Calculated properties

## IrIn2, slab cut parallel to the (110) plane, about 9 Å thick, with Sn for the outermost In
DFT-PBEsol results
remark: doubtful
DOS within ~0.2 eV of EF: 0.562 states/eV per atom

## Ba2CaReO6 (space group I4/m, no. 87)
hybrid DFT (HSE06) results
DOS within ~0.2 eV of EF: 0.419 states/eV per atom

## Co2PtNi3Al6 (1 0 0) surface (space group P2/m, no. 10), 18.3 Å film
AM05 results
DOS within ~0.2 eV of EF: 0.554 states/eV per atom
spin polarization P close to the Fermi level: -1.75 %
largest atomic spin magnetic moment: 0.306 Bohr magnetons

## Pt3Bi4Te2 (10-10) surface (space group P31m, no. 157), 18.3 Å film
DFT (r2SCAN) results
DOS within ~0.2 eV of EF: 0.426 states/eV per atom

## In2AlAs3 (10-10) surface (space group P-3m1, no. 164), 10.2 Å film
DFT (LDA) results
DOS within ~0.2 eV of EF: 0.408 states/eV per atom

## LaAu2AgAl2 (space group P-3m1), (10-10) surface, 11.5 Å film
r2SCAN+SOC results
DOS within ~0.2 eV of EF: 0.548 states/eV per atom

## Ir3RhAl4 (space group I4/mmm), (100) surface, 6.3 Å film
hybrid DFT (HSE06) results
DOS within ~0.2 eV of EF: 0.368 states/eV per atom

## Ti2V2CN3 (11-20) surface (space group R-3m, no. 166), 5.9 Å film
DFT-PBEsol results
DOS within ~0.2 eV of EF: 0.520 states/eV per atom